{"compound": "NaLi3Zn2Cl8", "space_group": "R-3m", "method": "r2SCAN+rVV10", "static relative permittivity": 8}
{"compound": "TlIO3 (thallium(I) iodate)", "space_group": "R3m, #160", "method": "r2SCAN+rVV10", "static relative permittivity": 23}
{"compound": "Rb3Au3As2", "space_group": "R-3m", "method": "r2SCAN+rVV10", "static relative permittivity": 12}
{"compound": "Li2SeO4·H2O", "space_group": "P2_1, #4", "method": "r2SCAN", "static relative permittivity": 5}